| Crystal | System | Theory | Remark | Result |
|---|---|---|---|---|
| ZrSiO4 (amorphous) | one He atom, energetically preferred site in one glass model, centered 2.86 Å from the nearest atom of the unperturbed network, closest approach He–O at 2.87 Å | rev-vdW-DF2 on r²SCAN+rVV10 geometries | not checked against measurements; a learned potential made the glass | solution energy (from the free gas, negative if bound) -0.04 eV |
| Ruddlesden-Popper Sr3Ti2O7 with 1 K_Sr + 1 Ta_Ti in a supercell of 2 formula units | lowest arrangement found, stress-free, space group Amm2 | r²SCAN+rVV10 | not checked against measurements | mean bond length of K 2.727 Å; shortest bond of K 2.511 Å; effective coordination number of K 8.7; largest displacement of K from its ideal site 0.10 Å; mean bond length of Sr 2.717 Å; shortest bond of Sr 2.444 Å |